CuGeO₃ [P2₁/c, no. 14] by r2SCAN+U -> enthalpy of formation -1.41 eV/atom
BaZrAs₂ [R3̄m, no. 166] by DFT-r2SCAN -> enthalpy of formation -1.33 eV/atom
InGa4N5 [P3m1] by DFT-r2SCAN -> enthalpy of formation -0.49 eV/atom
RbCu₂Br₃ [Pnma, no. 62] by r2SCAN+rVV10 -> enthalpy of formation -0.90 eV/atom